BaCo$_{2}$Ga$_{5}$ [Immm, orthorhombic]; r2SCAN meta-GGA; stiffness matrix element C$_{11}$ 147 GPa; stiffness matrix element C$_{12}$ 41.5 GPa; stiffness matrix element C$_{13}$ 10.6 GPa; stiffness matrix element C$_{22}$ 147 GPa; stiffness matrix element C$_{23}$ 40.2 GPa; stiffness matrix element C$_{33}$ 87.4 GPa
TiNbSbO6 [P-1]; r2SCAN meta-GGA; stiffness matrix element C$_{45}$ 0.2 GPa; stiffness matrix element C$_{46}$ -0.4 GPa; stiffness matrix element C$_{56}$ 3.0 GPa
Ag$_{3}$BiS$_{3}$ [R3c, rhombohedral]; r2SCAN meta-GGA; stiffness matrix element C$_{11}$ 52.5 GPa; stiffness matrix element C$_{12}$ 30.1 GPa; stiffness matrix element C$_{13}$ 26.8 GPa; stiffness matrix element C$_{33}$ 32.1 GPa; stiffness matrix element C$_{44}$ 11.5 GPa; stiffness matrix element C$_{14}$ 0.4 GPa
Mg$_{2}$Ag$_{4}$Zn [Cmmm, orthorhombic]; r2SCAN meta-GGA; stiffness matrix element C$_{44}$ 37.7 GPa; stiffness matrix element C$_{55}$ 30.8 GPa; stiffness matrix element C$_{66}$ 43.8 GPa
AgPtAuO4 [Imma]; r2SCAN meta-GGA; stiffness matrix element C$_{44}$ 35.0 GPa; stiffness matrix element C$_{55}$ 4.7 GPa; stiffness matrix element C$_{66}$ 8.0 GPa
Y2Sc3Se6 [C2/m]; r2SCAN meta-GGA; stiffness matrix element C$_{44}$ 57.3 GPa; stiffness matrix element C$_{55}$ 58.1 GPa; stiffness matrix element C$_{66}$ 44.4 GPa; stiffness matrix element C$_{15}$ -20.3 GPa; stiffness matrix element C$_{25}$ 19.3 GPa; stiffness matrix element C$_{35}$ -0.6 GPa
Zr$_{3}$Pd$_{3}$ZnIn$_{2}$ [Amm2, orthorhombic]; r2SCAN meta-GGA; stiffness matrix element C$_{44}$ 62.9 GPa; stiffness matrix element C$_{55}$ 69.8 GPa; stiffness matrix element C$_{66}$ 65.3 GPa
TlNbO3 [R-3]; r²SCAN+rVV10; stiffness matrix element C$_{15}$ 7.5 GPa
BaCo$_{3}$V$_{2}$O$_{8}$(OH)$_{2}$ [R$\bar{3}$m, rhombohedral]; r²SCAN+U; stiffness matrix element C$_{11}$ 146 GPa; stiffness matrix element C$_{12}$ 65.3 GPa; stiffness matrix element C$_{13}$ 65.3 GPa; stiffness matrix element C$_{33}$ 192 GPa; stiffness matrix element C$_{44}$ 28.7 GPa; stiffness matrix element C$_{14}$ 1.3 GPa
Ir$_{2}$AgB$_{2}$ [I4/mmm, tetragonal]; r2SCAN meta-GGA; stiffness matrix element C$_{11}$ 350 GPa; stiffness matrix element C$_{12}$ 100 GPa; stiffness matrix element C$_{13}$ 146 GPa; stiffness matrix element C$_{33}$ 287 GPa; stiffness matrix element C$_{44}$ 114 GPa; stiffness matrix element C$_{66}$ 72.3 GPa
Sr$_{2}$SiO$_{4}$ [Fddd, orthorhombic]; r2SCAN meta-GGA; stiffness matrix element C$_{44}$ 14.7 GPa; stiffness matrix element C$_{55}$ 25.1 GPa; stiffness matrix element C$_{66}$ 16.5 GPa
Fe2As3S [Pm]; r2SCAN meta-GGA; stiffness matrix element C$_{11}$ 288 GPa; stiffness matrix element C$_{12}$ 107 GPa; stiffness matrix element C$_{13}$ 58.7 GPa; stiffness matrix element C$_{22}$ 142 GPa; stiffness matrix element C$_{23}$ 29.9 GPa; stiffness matrix element C$_{33}$ 344 GPa
Ga$_{7}$Al$_{3}$ [P$\bar{1}$, triclinic]; r2SCAN meta-GGA; stiffness matrix element C$_{11}$ 84.3 GPa; stiffness matrix element C$_{12}$ 43.0 GPa; stiffness matrix element C$_{13}$ 58.7 GPa; stiffness matrix element C$_{22}$ 95.5 GPa; stiffness matrix element C$_{23}$ 49.0 GPa; stiffness matrix element C$_{33}$ 106 GPa
Fe3Ga [Immm]; r2SCAN meta-GGA; stiffness matrix element C$_{44}$ 13.3 GPa; stiffness matrix element C$_{55}$ 143 GPa; stiffness matrix element C$_{66}$ 133 GPa
C$_{6}$H$_{12}$Cl$_{4}$N$_{2}$O$_{2}$Sn [P$\bar{1}$, triclinic]; r²SCAN+rVV10; stiffness matrix element C$_{45}$ -2.2 GPa; stiffness matrix element C$_{46}$ 0.6 GPa; stiffness matrix element C$_{56}$ 0.0 GPa
Y2CoPdGe4 [Amm2]; r2SCAN meta-GGA; stiffness matrix element C$_{11}$ 164 GPa; stiffness matrix element C$_{12}$ 65.0 GPa; stiffness matrix element C$_{13}$ 106 GPa; stiffness matrix element C$_{22}$ 158 GPa; stiffness matrix element C$_{23}$ 85.9 GPa; stiffness matrix element C$_{33}$ 177 GPa
LaRuAl$_{4}$ [Pmma, orthorhombic]; r2SCAN meta-GGA; stiffness matrix element C$_{11}$ 147 GPa; stiffness matrix element C$_{12}$ 73.4 GPa; stiffness matrix element C$_{13}$ 43.6 GPa; stiffness matrix element C$_{22}$ 172 GPa; stiffness matrix element C$_{23}$ 62.3 GPa; stiffness matrix element C$_{33}$ 136 GPa
Y$_{4}$CBiSb [Cmcm, orthorhombic]; r²SCAN+rVV10; stiffness matrix element C$_{44}$ 18.1 GPa; stiffness matrix element C$_{55}$ 61.9 GPa; stiffness matrix element C$_{66}$ 18.2 GPa
Nd2TeO6 [P212121]; r2SCAN meta-GGA; stiffness matrix element C$_{11}$ 214 GPa; stiffness matrix element C$_{12}$ 95.3 GPa; stiffness matrix element C$_{13}$ 103 GPa; stiffness matrix element C$_{22}$ 199 GPa; stiffness matrix element C$_{23}$ 80.8 GPa; stiffness matrix element C$_{33}$ 193 GPa
La$_{3}$Ga$_{4}$Cl [I4/mcm, tetragonal]; r2SCAN meta-GGA; stiffness matrix element C$_{11}$ 153 GPa; stiffness matrix element C$_{12}$ 27.4 GPa; stiffness matrix element C$_{13}$ 23.2 GPa; stiffness matrix element C$_{33}$ 161 GPa; stiffness matrix element C$_{44}$ 41.9 GPa; stiffness matrix element C$_{66}$ 45.3 GPa
Hf$_{2}$ZrTaN$_{4}$ [P2/m, monoclinic]; r2SCAN meta-GGA; stiffness matrix element C$_{44}$ 209 GPa; stiffness matrix element C$_{55}$ 207 GPa; stiffness matrix element C$_{66}$ 163 GPa; stiffness matrix element C$_{15}$ -65.1 GPa; stiffness matrix element C$_{25}$ 66.8 GPa; stiffness matrix element C$_{35}$ 2.5 GPa
Tl2Se3 [C2/c]; r²SCAN+rVV10; stiffness matrix element C$_{46}$ 2.0 GPa
Y$_{6}$NiZn$_{5}$ [Cmmm, orthorhombic]; r2SCAN meta-GGA; stiffness matrix element C$_{44}$ 39.0 GPa; stiffness matrix element C$_{55}$ 43.3 GPa; stiffness matrix element C$_{66}$ 25.5 GPa
ScIr$_{2}$Ga$_{7}$ [I4/mmm, tetragonal]; r2SCAN meta-GGA; stiffness matrix element C$_{11}$ 178 GPa; stiffness matrix element C$_{12}$ 50.8 GPa; stiffness matrix element C$_{13}$ 95.3 GPa; stiffness matrix element C$_{33}$ 170 GPa; stiffness matrix element C$_{44}$ 50.2 GPa; stiffness matrix element C$_{66}$ 35.0 GPa